ZnO (space group P63mc) with 1.39% Ta occupancy of the Zn sites (5.9×10²⁰ Ta atoms per cm³), periodic array of neutral dopants, at the undoped r2SCAN lattice, site symmetry 3m, no spin-orbit coupling by TASK on r2SCAN geometries (remark: not checked against measurements; another form is close in energy, and other methods may prefer it) -> Fermi level above the conduction band edge (undoped host with as many electrons in rigid bands) 0.789 eV, density of states at the Fermi level (undoped host with as many electrons in rigid bands) 1.4e+21 per eV per cm³
Ruddlesden-Popper phase Sr4Ti3O10, (001) film clamped to the lattice of LaNiO3, space group Cmce by r2SCAN+rVV10 (remark: not checked against measurements; the Ruddlesden-Popper cell can't hold tilts that may lower it) -> effective coordination number of Ti 5.9, largest displacement of Ti from its ideal site 0.04 Å, largest displacement of O from its ideal site 0.26 Å
Pd_Rh defect 2.3 Å beneath the Al/Rh-terminated (110) surface of RhAl by r2SCAN+rVV10 on rescaled rev-vdW-DF2 geometries (remark: the same calculation in rev-vdW-DF2 missed its lab check on pure metals) -> substitution energy (Pd taken from solid Pd, Rh returned to solid Rh) 0.42 eV, segregation energy (from the like site 4.3 Å deep, negative if this site is favored) -0.26 eV
gas-phase protolysis Sc(Me-amd)Cp2 + N2H4 → Sc(Me-amd)(NH2NH)Cp + CpH, Me-amd: N,N'-dimethylacetamidinate by ωB97M-V//ωB97X-D3(BJ) (remark: this method missed its lab check on transition metals' reaction enthalpies) -> reaction enthalpy at 298 K 62.8 kJ/mol, Gibbs energy of reaction at 100 °C and 1 bar 58.1 kJ/mol, Gibbs energy of reaction at 200 °C and 1 bar 56.4 kJ/mol, Gibbs energy of reaction at 300 °C and 1 bar 54.7 kJ/mol, Gibbs energy of reaction at 400 °C and 1 bar 52.9 kJ/mol
Ge dangling bond with O_3 back-bonding and an added H, near the GeO2-on-Ge(111) interface, 5.9 Å into the amorphous GeO2 from interface 2 by r2SCAN meta-GGA (remark: one site in one model; its depth differs with its charge; a lower structure may be missing; not checked against measurements) -> binding energy (positive if bound) relative to a free H atom (Fermi level at the VBM of Ge) 3.48 eV, binding energy (positive if bound) relative to a free H atom (Fermi level at mid-gap of Ge) 3.61 eV
Ni(CH2CHCH2)2* + H* -> Ni(CH2CHCH2)* + CH3CHCH2* on Al/Ni-terminated NiAl(110), H precoverage 10.7 per nm², 0.94 nm² cell by optB88-vdW//rev-vdW-DF2 (remark: the same calculation in rev-vdW-DF2 missed its lab check on clean surfaces' barriers; the layer rearranges into a higher form than its reference, and a lower one may exist) -> activation barrier from the separately adsorbed reactants 1.00 eV
CH3CHCH2N(CH3)CH3(ads) → CH3CHCH2(ads) + N(CH3)2(ads) on Al/Cu-terminated θ CuAl2(101) by r2SCAN+rVV10//rev-vdW-DF2 (remark: not checked against measurements) -> reaction energy (each species adsorbed separately) -0.22 eV
H loss from adsorbed CH3CH(CH3)OH to give CH3C(CH3)OH* and H* on Mo(110) after preadsorption of 2.3 C5H5 per nm², 1.75 nm² cell by RPBE//rev-vdW-DF2 (remark: the clean surface's cell may differ in width) -> energy of the transition state less that on the clean surface, both relative to the gas 0.72 eV
diamond (carbon), Au(C) center, charge +1, spin 1, about C3v symmetry, nucleus: C with 3 C at 1.49 to 1.51 Å and 1 Au at 1.90 Å, 1.9 Å from the atom with the most spin, mean of 3 alike by r2SCAN on HSE06 geometries (remark: in a test radical the isotropic part was over 25% off the all-electron value) -> isotropic ¹³C hyperfine coupling a 35.5 MHz, axial ¹³C hyperfine coupling b (A∥ = a + 2b) 21.9 MHz
amorphous multicomponent oxide with In, Ga and Zn cations in a mole ratio of 1:3:2, Ga atom (bonded to 4 O; 3.56 Å from the defect) at an O vacancy (charge +2; the missing O was bonded to 2 In, 1 Ga and 1 Zn; nearest metals Zn at 2.2 Å, In at 2.3 Å, In at 2.3 Å, Ga at 2.9 Å and Ga at 3.2 Å) by r2SCAN meta-GGA (remark: not checked against measurements; a learned potential made the glass; without the cell's charged background, about 0.2 eV higher per unit of positive charge; with the core hole its sign may differ) -> initial-state Ga 1s binding-energy shift (relative to its element's mean in the defect-free film) 0.40 eV, initial-state Ga 1s binding-energy shift (relative to the same atom without the defect) 0.39 eV
Nb cluster with 5 atoms on Cu(100), lowest heaped or upright form by r2SCAN+rVV10 -> shortest Nb-Nb distance within the cluster 2.47 Å, shortest distance to a surface Cu atom 2.60 Å, net Bader charge on the cluster 1.63 e, net Hirshfeld spin moment on the cluster 0.0 μB, adhesion energy against the free cluster frozen in this shape (positive if bound) 10.86 eV
amorphous multicomponent oxide with In, Ga and Zn cations in a mole ratio of 2:1:1, O atom (neighbours Zn at 2.04 Å (which has 4 O), Zn at 2.10 Å (4 O), In at 2.15 Å (5 O), In at 2.16 Å (5 O); 3.14 Å from the defect) at an O vacancy with one H 2.0 Å away (charge 0; as H on metal; the missing O was bonded to 2 In and 2 Zn; the metals nearest to the vacant site are In at 2.1 Å, In at 2.2 Å, Zn at 2.2 Å, Zn at 2.4 Å and Zn at 3.4 Å) by LAK on r2SCAN geometries (remark: not checked against measurements; a learned potential made the glass; it may ionize in a larger cell; this form is never the stable one in HSE06) -> isotropic ¹⁷O hyperfine coupling -59.5 MHz, principal ¹⁷O hyperfine value (smallest in size) -51.7 MHz, principal ¹⁷O hyperfine value (middle in size) -51.9 MHz, principal ¹⁷O hyperfine value (largest in size) -75.0 MHz
F on N's site with added H near the interface of Si3N4 on the polar faces of GaN, 1.2 Å into the GaN from interface 1, the Ga face, (0001), of GaN against Si3N4 by HSE06 hybrid DFT (remark: one site in one model; its depth differs with its charge; this method missed its lab check) -> isotropic Ga-69 hyperfine coupling of the atom with the most spin (charge state +2) 2354.4 MHz
O vacancy holding one H in amorphous Ga-Zn oxide (Ga:Zn = 1:5), mean over sites by HISS + transition-state theory with r2SCAN prefactors (remark: a learned potential made the glass; not checked against measurements) -> log10 of the lowest-barrier hop's rate per second (charge +1, from H on metal to a hydroxyl, at 100 °C) -7.7, log10 of the lowest-barrier hop's rate per second (charge +1, from H on metal to a hydroxyl, at 250 °C) -1.8, log10 of the lowest-barrier hop's rate per second (charge +1, from H on metal to a hydroxyl, at 400 °C) 1.6
dissociation of adsorbed Pt(CH2CHCH2)2 into adsorbed Pt(CH2CHCH2)(CH2CCH2) and H on Pt(111) by rev-vdW-DF2 (remark: this method missed its lab check) -> activation barrier from the adsorbed reactant 0.73 eV, energy of the transition state relative to the gas-phase reactant -2.53 eV
Si in Fd-3m, Ta on Si's site at the 30° Shockley partial, Burgers vector 1/6⟨112⟩, line along ⟨110⟩, glide plane (111), core structure: glide set, with its core atoms paired along the line, one defect per 15.4 Å of line by r2SCAN meta-GGA -> distance from Ta to its nearest atom (in the bulk, charge 0) 2.50 Å, Löwdin charge of Ta (in the bulk, charge 0) 0.65 e, Hirshfeld moment of Ta (in the bulk, charge 0) 0.65 μB, relaxation volume (in the bulk, charge 0) 9.9 Å³
Zn4SeS3 in P-43m, As on Zn's site, an ordered alloy by DD-RSH-CAM -> distance from the As atom to its nearest neighbour, S (charge 0) 2.44 Å, displacement of the As atom from the lattice site (charge 0) 0.67 Å, distance from the As atom to its nearest neighbour, S (charge -1) 2.47 Å, displacement of the As atom from the lattice site (charge -1) 0.79 Å, distance from the As atom to its nearest neighbour, S (charge -2) 2.27 Å, displacement of the As atom from the lattice site (charge -2) 1.31 Å
amorphous multicomponent oxide with In, Ga and Zn cations in a mole ratio of 3:2:1, O atom (of a hydroxyl; neighbours In at 2.16 Å (which has 6 O), In at 2.30 Å (5 O), In at 2.37 Å (6 O); H at 0.979 Å; 0.98 Å from the defect) at interstitial H (charge +1; as a hydroxyl; nearest metals In at 2.5 Å, In at 2.5 Å, In at 2.6 Å, In at 3.1 Å and Ga at 3.3 Å), 1 eV broadening, energy scale calibrated to ZnO's measured peak by r2SCAN with half a core hole (remark: such values missed their lab check; a learned potential made the glass) -> onset of the O K-edge absorption (where the cross-section reaches 0.25 Mb) 533.23 eV, centroid of the O K-edge absorption (over 528 to 548 eV) 539.85 eV, peak energy of the O K-edge absorption (1st of 2 peaks) 535.2 eV, peak energy of the O K-edge absorption (2nd of 2 peaks) 539.5 eV
an O vacancy with added 2 H near the interface of Si4O5N2 on Si(001), 0.3 Å into the amorphous Si4O5N2 from interface 1 by HSE06 hybrid DFT (remark: one site in one model; one charge is only metastable; its depth differs with its charge; this method missed its lab check) -> transition level above valence band of Si (+1/0) -0.85 eV
one S atom on free-standing monolayer 1H-WSe2 with two Se vacancies, one in each face and as close as they can be by RPBE-D3(0) on r2SCAN+rVV10 geometries (remark: barely checked against measurements) -> binding energy (at its deepest site, against the free atom, positive if bound) 5.54 eV, energy relative to an adatom on the pristine sheet (at its deepest site) -3.86 eV
the reaction ScI3(g) + 5/2 SiH3Cl(g) → ScSi(s) + 3/2 SiI2(g) + 5/2 H2(g) + 5/2 HCl(g) by optB88-vdW//rev-vdW-DF2 (remark: this method missed its lab check, putting depositions too far uphill) -> electronic reaction energy 4.16 eV, reaction free energy with each gas at 1 bar (200 °C) 2.38 eV, reaction free energy with each gas at 1 bar (300 °C) 2.04 eV, reaction free energy with each gas at 1 bar (400 °C) 1.70 eV
amorphous multicomponent oxide with In, Ga and Zn cations in a mole ratio of 4:1:1, In atom (bonded to 5 O; 3.34 Å from the defect) at interstitial H (charge +1; as a hydroxyl; nearest metals Ga at 2.7 Å, Ga at 2.7 Å, In at 2.8 Å, In at 2.8 Å and In at 3.0 Å) by r2SCAN meta-GGA (remark: not checked against measurements; a learned potential made the glass; without the cell's charged background, about 0.2 eV higher per unit of positive charge; with the core hole its sign may differ) -> initial-state In 1s binding-energy shift (relative to its element's mean in the defect-free film) 0.43 eV, initial-state In 1s binding-energy shift (relative to the same atom without the defect) 0.07 eV
hydroxylated α-Al2O3(0001) surface with 15.3 bridging OH groups per nm², Al atom (in C4H10AlO2; bonded to 2 O, and to 3 O of the surface) of the adsorbed product of the step O-AlMe(OiPr)* + H2O2 → O-Al(OMe)(OiPr)* + H2O (earlier: AlMe2(OiPr) monomer binds at O-H and loses Me as CH4), coverage 0.73 per nm² by HSE06 ΔSCF on r2SCAN+rVV10 geometries (remark: its lab check passed, but had no case like this; its calibration, in a metal, may not carry over; the product may have lower forms) -> core-level Al 2p3/2 binding energy (from the vacuum level of the adsorbate-free surface, calibrated to one measured line) 77.59 eV
amorphous multicomponent oxide with In, Ga and Zn cations in a mole ratio of 4:2:3, O vacancy with one H 3.5 Å away (charge 0; as H on metal; the missing O was bonded to 1 In, 1 Ga and 2 Zn; the metals nearest to the vacant site are In at 1.7 Å, In at 2.2 Å, In at 2.3 Å, Zn at 2.9 Å and Ga at 3.4 Å) by HSE06 on r2SCAN geometries (remark: not checked against measurements; a learned potential made the glass; this form is never the stable one in HSE06) -> standard deviation of the whole ESR pattern from In, Ga and H hyperfine splittings 252.8 mT, standard deviation of the whole ESR pattern from In, Ga and H hyperfine splittings (without the nucleus that adds most) 62.2 mT, participation ratio of the spin (as a share of a cell of about 170 atoms) 0.053